First-principles data

orthorhombic Ag1 Cs1 O1 (space group Cmcm) by MACE-MPA-0 (machine-learned potential) → frequency of the lowest Γ-point optical mode (negative values denote imaginary frequencies) 25.82 cm-1
trigonal Al2 As4 B1 Ga1 (space group P3m1) by PET-MAD-S 1.6 (machine-learned potential) → frequency of the lowest Γ-point optical mode (negative values denote imaginary frequencies) 62.19 cm-1
rhombohedral Bi2 Fe1 La1 O6 (space group R3) by PET-OMat-S (machine-learned potential) → frequency of the lowest Γ-point optical mode (negative values denote imaginary frequencies) 75.53 cm-1
hexagonal-diamond germanium by r2SCAN → frequency of the lowest Γ-point optical mode (negative values denote imaginary frequencies) 54.15 cm-1
rhombohedral Fe2 Mn1 Ni12 Pd1 (space group R3̄m) by PET-OMat-S (machine-learned potential) → frequency of the lowest Γ-point optical mode (negative values denote imaginary frequencies) 93.21 cm-1
tetragonal Pb1 Si14 Sn1 (space group P4̄2m), fixed SnGeSi₁₄ cell by PBEsol → frequency of the lowest Γ-point optical mode (negative values denote imaginary frequencies) 55.60 cm-1
NbC (space group P63/mmc) by PBEsol → frequency of the lowest Γ-point optical mode (negative values denote imaginary frequencies) 241.6 cm-1
α-lithia, +1.2% equibiaxial strain in (001) by r2SCAN+D3(BJ) (remark: doubtful) → frequency of the lowest Γ-point optical mode (negative values denote imaginary frequencies) 469.0 cm-1
hexagonal palladium monogermanide (space group P6₃mc), fixed PbGe cell by MACE-MPA-0 (machine-learned potential) → frequency of the lowest Γ-point optical mode (negative values denote imaginary frequencies) 12.36 cm-1
VAl3O6 (space group R3) by PET-OMat-S (machine-learned potential) → frequency of the lowest Γ-point optical mode (negative values denote imaginary frequencies) 254.1 cm-1
B2 CoFe (space group Pm3̄m), -1.2% equibiaxial strain in (001) by PBEsol → frequency of the lowest Γ-point optical mode (negative values denote imaginary frequencies) 252.4 cm-1
Pb3Sn2S2Se3 (space group R3m) by MACE-MPA-0 (machine-learned potential) → frequency of the lowest Γ-point optical mode (negative values denote imaginary frequencies) 29.21 cm-1
hexagonal P3 Ru2 (space group P6₃/mmc) by MACE-MPA-0 (machine-learned potential) → frequency of the lowest Γ-point optical mode (negative values denote imaginary frequencies) -32.41 cm-1
rhombohedral Pb5 Si3 (space group R3m) by PET-OMat-S (machine-learned potential) → frequency of the lowest Γ-point optical mode (negative values denote imaginary frequencies) -26.16 cm-1
rhombohedral Mg6 S1 Se5 (space group R3) by SevenNet-l3i5 (machine-learned potential) → frequency of the lowest Γ-point optical mode (negative values denote imaginary frequencies) 62.21 cm-1
trigonal Au3 Cl1 Cs1 Sb1 (space group P3m1) by PET-MAD-S 1.6+D3(BJ) (machine-learned potential) (remark: doubtful: it relaxed to a cell whose proportions differ from the given one's by over 8%) → frequency of the lowest Γ-point optical mode (negative values denote imaginary frequencies) 25.42 cm-1